According to DD-PBE0 on HSE06 geometries, a gold-for-silicon substitution in α-quartz SiO2 (charge 0, spin 1/2, about C1 symmetry, nucleus: Si with 4 O at 1.60 to 1.65 Å, 4.81 Å from the atom with the most spin) has a spin density integrated over the atom's Voronoi cell of -0.004 electrons.
At the ωB97M-V//ωB97X-D3(BJ) level, the reaction GeH2Br⁺(g) → GeHBr⁺(g) + H(g) (remark: not checked against measurements) shows a 0 K dissociation energy of 3.21 eV.
According to PBE0-D3(BJ), the gas-phase reaction GeMeF3 → GeF3 + Me has a bond dissociation enthalpy, ΔH_298 of 351.5 kJ/mol and a ΔS_rxn at 298 K and 1 bar of 160 J/(mol K).
According to ωB97X-D3(BJ), gaseous Rh(MeCp)(CO)2⁻ (doublet, anion of: dicarbonyl(methylcyclopentadienyl)rhodium) has a zero point energy (ZPE) of 3.378 eV.
According to RPBE//r2SCAN+rVV10, the reaction O-ZrCl3* + H2O → O-ZrCl2(OH)* + HCl (co-reactant's ligand exchange; following O-H* + ZrCl4 → O-ZrCl3* + HCl; the grafted Zr is bonded to one O and one OH of the surface) on a-InGaZnO4 surface, OH coverage 6.9 nm⁻² (1.16 nm² cell) (remark: not checked against measurements; one patch of a glass that a learned potential made; the reference surface relaxed to a lower form) has an adsorption energy before reaction (negative if bound) of -0.60 eV and a reaction energy ΔE, separated reactants → separated products, at the most favorable site found of 0.09 eV.
At the r2SCAN+rVV10 level, a nonpolar o-phase (Pbcn) ZrO2 (011) film with 8 layers of metal ions and vacuum on both sides (indexed on a 5.0 × 5.6 × 5.2 Å cell, bare) (remark: not checked against measurements; the Pbcn crystal isn't quite a minimum; the film left that phase as it relaxed, and what it became depends on the search) shows a surface excess stress per side of the slab, parallel to the 5.03 Å cell axis (negative if compressive) of -4.71 N/m, an excess in-plane normal force per unit width per face perpendicular to the 5.03 Å cell edge (positive in tension) of -1.44 N/m and an absolute excess shear stress per surface along the 5.03 Å lattice vector of 0.02 N/m.
According to RPBE//rev-vdW-DF2, an adlayer of atomic F on Ru/Si-terminated CsCl-type RuSi(110) (0.97 nm² cell) (remark: not checked against measurements; the surface itself rearranges) has an adsorbate formation energy averaged over the layer, 12.3 nm⁻², with the chemical potential set by F2(g) of -2.94 eV.
At the scalar-relativistic r2SCAN level, the isolated neutral Al–S diatomic system (lowest electronic state found) shows an energy of the second-lowest electron configuration found relative to the lowest at r = 0.3 Å of 0.17 eV and an energy of the second-lowest electron configuration found relative to the lowest at r = 0.35 Å of 0.72 eV.
According to transition-state theory with Eckart tunneling on PBE0-D3(BJ)//ωB97X-D3(BJ), the protonolysis reaction TaCl5 + (CH3)3CNH2 → Ta((CH3)3CNH)Cl4 + HCl in the gas phase (remark: the same calculation in ωB97M-V missed its lab check on rates) has a log₁₀ of the second-order rate constant (cm³ molecule⁻¹ s⁻¹) in the infinite-pressure limit at 100 °C of -19.1, a log₁₀ of the second-order rate constant (cm³ molecule⁻¹ s⁻¹) in the infinite-pressure limit at 200 °C of -18.2, a log₁₀ of the second-order rate constant (cm³ molecule⁻¹ s⁻¹) in the infinite-pressure limit at 300 °C of -17.7 and a log₁₀ of the second-order rate constant (cm³ molecule⁻¹ s⁻¹) in the infinite-pressure limit at 400 °C of -17.2.
According to r²SCAN, an O atom (bonded to 2 Ga and 1 Zn; to 2 Ga and 2 Zn without the defect; 2.71 Å from the defect) at an O vacancy holding two H (charge 0; as two H on metals; the missing O was bonded to 2 Ga and 1 Zn; nearest metals Ga at 1.7 Å, Zn at 1.9 Å, Ga at 2.9 Å, Zn at 3.4 Å and Zn at 3.6 Å) in amorphous oxide of Ga and Zn in the atomic ratio 1:5 (remark: such values missed their lab check; a learned potential made the glass; includes a lasting rearrangement of the glass) has a NQCC C_Q for ¹⁷O of 5.79 MHz and an electric-field-gradient (EFG) asymmetry η of 0.64.
According to r2SCAN + transition-state theory with r2SCAN vibrations, CoSi2 (space group Fm-3m) (0.2 at.% excess Co) (remark: this method missed its lab check on diffusion in compounds; a lower path may exist) has an activation energy for net-transport (not tracer) diffusion of Si at 300 °C of 4.02 eV and an activation volume for net-transport (non-tracer) diffusion of Si of 1.21 atomic volumes.
According to HSE06, an O atom (bonded to 2 Si at 1.64 to 1.65 Å with an angle of 127°; 5.4 Å into the amorphous SiO2 from the interface) in a stack of SiO2 on 4H-SiC(1-100) (remark: one small model of the interface) has an IAO-derived net atomic charge q(O) in the ground state of -0.93 e.
According to ωB97M-V//r2SCAN+rVV10, the reaction O-H* + HfCl4 → O-HfCl3* + HCl (first ligand exchange) on hydroxylated α-Al2O3(1-102), with 4.1 terminal OH and 4.1 bridging OH per nm² (1.22 nm² cell) (remark: r2SCAN+rVV10 missed its lab check on barriers) has an activation energy from an intermediate of 1.81 eV, an ETS − E(separated reactants) of -2.17 eV, a reverse reaction barrier measured from an intermediate of 1.73 eV and an overall reaction barrier, maximum energy rise from any state to a subsequent state, including product desorption of 1.96 eV.
At the transition-state theory on r2SCAN-D4//PBE0-D3(BJ) level, the gas-phase reaction Ru(EtCp)(dmpd) + NH3 → Ru(EtCp)(NH2) + Hdmpd (dmpd: 2,4-dimethylpentadienyl) (remark: not checked against measurements; the saddle lies below the separated products; the barrier from the reactants' complex may be much higher) shows a log10 of the reaction frequency per molecule (s⁻¹) in 100 Pa of co-reactant at 200 °C of -12.5, a log10 of the reaction frequency per molecule (s⁻¹) in 100 Pa of co-reactant at 300 °C of -8.5 and a log10 of the reaction frequency per molecule (s⁻¹) in 100 Pa of co-reactant at 400 °C of -5.7.
At the RPBE//r2SCAN+rVV10 level, the reaction Zn* + 2 HCl(g) + 2 NMe3(g) → Zn vacancy holding 2 H + ZnCl2(NMe3)2(g) at a top Zn atom (originally bonded to 3 O) on clean wurtzite ZnO(10-10) surface (1.34 nm² cell) (remark: not checked against measurements) shows a ΔE_rxn per atom removed (overall reaction) of -2.54 eV.
At the CCSD(T)//ωB97X-D3(BJ) level, the gas-phase dissociative electron attachment e⁻ + SiHFBr → SiHF + Br⁻ (remark: not checked against measurements) shows a 0 K thermochemical limit for the reaction of -0.67 eV.
At the r2SCAN+rVV10 level, an isolated GaN(0001) slab of 10 cation planes built from the P6_3mc wurtzite phase (bare) (remark: not checked against measurements; the relaxation didn't fully converge) shows an average bond distance in metal layer 1 counting from the positively polarised surface of 1.947 Å, an average bond distance in metal layer 2 counting from the positively polarised surface of 1.951 Å, an average bond distance in metal layer 3 counting from the positively polarised surface of 1.947 Å, an average bond distance in metal layer 4 counting from the positively polarised surface of 1.947 Å, an average bond distance in metal layer 5 counting from the positively polarised surface of 1.946 Å and an average bond distance in metal layer 6 counting from the positively polarised surface of 1.946 Å.
At the r2SCAN on r2SCAN+rVV10 geometries level, a surface Ti atom (bonded to H and 7 Si, and to Si of the adsorbate; level with the adsorbate-free surface's top heavy atom) beside reacted Si2H6 (split into 2 × SiH3 (on Si and Ti)) on bare, unpassivated (001) surface of the C54 polymorph of TiSi2 (coverage 0.64 per nm²) (remark: the thin slab distorts; the surface is metastable, as it has a lower form; other products may be lower) shows a Bader effective charge of titanium in the ground state of 1.29 e and a final-state Bader charge of Ti, including the core-hole charge of 0.88 e.
According to r2SCAN + T-matrix and Boltzmann transport, an antimony-for-phosphorus substitution in zinc blende AlP (neutral, 1e20 defects/cm³) (remark: this method missed its lab check) has an average inverse phonon lifetime due to defects at 1 THz of 0.51 ns⁻¹, an average inverse phonon lifetime due to defects at 1.5 THz of 4.2 ns⁻¹, an average inverse phonon lifetime due to defects at 2 THz of 35 ns⁻¹, an average inverse phonon lifetime due to defects at 3 THz of 180 ns⁻¹, an average inverse phonon lifetime due to defects at 4 THz of 84 ns⁻¹ and an average inverse phonon lifetime due to defects at 6 THz of 77 ns⁻¹.
At the PBEsol level, the band of the antisymmetric deformation of SiH3 bonded to Ge (2 modes per cell) at the reacting site before the step SiH3* → SiH* + H2(g) (at two bonded surface atoms (Ge-SiH3 and Ge-H)) on Si(110) covered with hydrogen except at the reacting site (1.3 nm² cell) (remark: not checked against measurements; rough, from few k-points) shows a total in-plane IR intensity per cell (both components added) of 130 km/mol.
At the r2SCAN + harmonic transition-state theory on rescaled RPBE geometries and vibrations level, migration of the fluorine interstitial in cubic Ni (space group Fm-3m, No. 225) (ferromagnetic) (remark: not checked against measurements; this functional tends to overestimate metals' moments; most of the impurity would be trapped at vacancies, so a measured diffusivity would be lower) shows a common logarithm of the diffusion constant in m² s⁻¹ at 100 °C of -16.1, a common logarithm of the diffusion constant in m² s⁻¹ at 400 °C of -11.8, a common logarithm of the diffusion constant in m² s⁻¹ at 800 °C of -9.7, an Arrhenius activation energy Ea of diffusion at 400 °C of 0.73 eV and a log10 of the diffusion pre-exponential factor D0 (m²/s) at 400 °C of -6.3.
According to ωB97X-D3(BJ), gaseous RuH(chd)Cl(CO)2 (chd: 1,3-cyclohexadiene) has a dipole moment μ of 5.37 D.
At the r2SCAN+rVV10 level, a Br atom (bonded to Ti of the surface; accepting an H bond from O) of reacted HBr (split into Br (on Ti) and H (on O)) on bare anatase TiO2(101) (coverage 0.86 per nm²) (remark: other products may be lower) shows a Br(adsorbate)-Ti(surface) bond distance of 2.48 Å, a d(H···A) of the H-bond accepted from O of 2.47 Å and a height h above the top non-H atom of the adsorbate-free slab of 1.7 Å.
According to HSE06 ΔSCF on r2SCAN geometries, a nitrogen–vacancy defect pair (N(O)–V(O)) in magnesium oxide MgO (charge +1, atom: N with 6 Mg at 2.03 to 2.14 Å, part of the defect) (remark: such values missed their lab check) has a N 1s XPS chemical shift vs. N on the O site (q = -1) of 1.17 eV.
At the ωB97M-V//ωB97X-D3(BJ) level, gaseous Mo(C2H4)(CO)4 (name: tetracarbonyl(ethylene)molybdenum) (remark: not checked against measurements) shows a vertical ionization energy of 7.76 eV, a vertical electron affinity EA_v of 0.98 eV, an EA (adiabatic) of 1.45 eV and a negative-ion vertical detachment energy of 1.96 eV.
According to r²SCAN, an O atom (bonded to 2 In and 2 Zn; to 1 In and 3 Zn without the defect; 2.29 Å from the defect) at an O vacancy holding one H (charge -1; as H on metal; the missing O was bonded to 1 In and 3 Zn; nearest metals Zn at 1.6 Å, Zn at 1.8 Å, In at 2.0 Å, Zn at 2.2 Å and Zn at 3.1 Å) in amorphous In-Ga-Zn oxide (In:Ga:Zn = 5:1:6) (remark: not checked against measurements; a learned potential made the glass; it may ionize in a larger cell; metals trap two of the electrons, and in HSE06 such forms are almost never as stable as charge +1; without the cell's charged background, about 0.2 eV higher per unit of positive charge; with the core hole its sign may differ) has a ΔEB(O 1s, initial state) with respect to the pristine-film O average of -0.55 eV and an initial-state contribution to the O 1s binding energy shift, referenced to the same atom with no defect present of -0.12 eV.
According to ωB97M-V//ωB97X-D3(BJ), gaseous RuFCl2 (name: dichlorofluororuthenium) has an E(anion, optimized) − E(anion, neutral geometry) of -0.65 eV.
At the HSE06 on r2SCAN geometries level, an O atom (bonded to 1 Ga and 3 Zn; 2.72 Å from the defect) at an O vacancy holding one H (charge -1; as H on metal; the missing O was bonded to 2 In and 2 Zn; nearest metals In at 2.1 Å, Zn at 2.2 Å, Zn at 2.3 Å, In at 2.4 Å and In at 2.8 Å) in amorphous InGaZnO_x (In/Ga/Zn molar ratio 4/2/3) (remark: such values missed their lab check; a learned potential made the glass; it may ionize in a larger cell; metals trap two of the electrons, and in HSE06 such forms are almost never as stable as charge +1) shows a NQCC C_Q for ¹⁷O of -1.80 MHz.
According to LDA on r2SCAN+rVV10 geometries, the Al(110)/w-AlN(0001)/Al(110) capacitor in short circuit (8 cation planes thick, fcc Al strained to fit the film, abrupt single-domain model) (remark: not checked against measurements) has an out-of-plane E-field in the film (negative if depolarizing) of 0.2 MV/cm.
At the HSE06 level, a Zn atom (bonded to 3 O at 1.87 to 1.98 Å; 3.3 Å into the amorphous InGa3Zn2O8 from the interface) in a stack of amorphous InGa3Zn2O8 capped with amorphous Al2O3 (remark: one small model of the interface) shows an IAO-derived net atomic charge q(Zn) in the ground state of 1.48 e.
At the harmonic transition-state theory on RPBE//rev-vdW-DF2 level, the decomposition of surface-bound SiBr3N(CH3)2 to surface-bound N(CH3)2 and SiBr3 on silicon-terminated NbSi2(10-12) shows a log10 of the backward rate constant in site⁻¹ s⁻¹ at 300 °C and unit coverages of -6.5 and a log10 γ at 300 °C, γ = reaction probability per gas-surface collision of -22.3.
At the rev-vdW-DF2//r2SCAN+rVV10 level, the reaction Mo(NMe2)4 → C8H23MoN4* + H* (by C-H scission, on the surface's metal atoms; Mo(NMe2)4 = tetrakis(dimethylamido)molybdenum) at a full inhibitor layer of bis(dimethylamino)dimethylsilane (bound by SiMe2(NMe2)2 → SiC4H12N* + C2H6N*; 1.1 per nm²), less one molecule per cell, on bare TiN(100) slab (1.78 nm² cell) (remark: not checked against measurements) shows an energy of the transition state with respect to the separated reactants of -0.36 eV, an Ea from the adsorbed state of 2.20 eV, a transition-state destabilization by the inhibitor (positive if raised), inhibited minus uninhibited surface at their respective best sites of 2.08 eV and a reaction energy with the products still adsorbed, referenced to the separated reactants of -2.18 eV.